DFT results

[r2SCAN molecular dynamics] BN (F-43m), boron recoil atom, 184-atom cell, T = 0 K, struck atom bound to 4 N atoms, initial momentum tilted about 3° from [100] and 53° from the direction of a bonding partner, B atom 3.6 Å forward along the recoil axis at a lateral offset of 0.2 Å: highest kinetic energy reached by any atom except the primary knock-on atom after a recoil of 32.6 eV = 6.8 eV, highest kinetic energy reached by any atom except the primary knock-on atom after a recoil of 35.7 eV = 9.4 eV
[r2SCAN molecular dynamics] WSe2, recoiling W atom, 2H polytype, bonded to 6 Se, 150-atom cell at 0 K, at r2SCAN+rVV10's lattice, kicked about 3° off [-1010], 38° from pointing at a bonded neighbour, on a line that passes 1.6 Å from the W atom 2.9 Å ahead: highest kinetic energy reached by any atom except the primary knock-on atom after a recoil of 6.91 eV = 1.4 eV, highest kinetic energy reached by any atom except the primary knock-on atom after a recoil of 11.9 eV = 3.2 eV, highest kinetic energy reached by any atom except the primary knock-on atom after a recoil of 17.2 eV = 4.6 eV, highest kinetic energy reached by any atom except the primary knock-on atom after a recoil of 20.6 eV = 5.0 eV, highest kinetic energy reached by any atom except the primary knock-on atom after a recoil of 24.8 eV = 5.7 eV, highest kinetic energy reached by any atom except the primary knock-on atom after a recoil of 29.7 eV = 6.7 eV
[r2SCAN molecular dynamics] GaP (F-43m), recoiling P atom, bonded to 4 Ga, 144-atom cell at 0 K, kicked about 3° off [110], 33° from pointing at a bonded neighbour, on a line that passes 0.2 Å from the P atom 3.9 Å ahead: highest kinetic energy reached by any atom except the primary knock-on atom after a recoil of 6.91 eV = 1.6 eV, highest kinetic energy reached by any atom except the primary knock-on atom after a recoil of 8.29 eV = 1.9 eV, highest kinetic energy reached by any atom except the primary knock-on atom after a recoil of 9.95 eV = 2.2 eV, highest kinetic energy reached by any atom except the primary knock-on atom after a recoil of 11.9 eV = 2.6 eV, highest kinetic energy reached by any atom except the primary knock-on atom after a recoil of 14.3 eV = 3.0 eV, highest kinetic energy reached by any atom except the primary knock-on atom after a recoil of 15.7 eV = 3.2 eV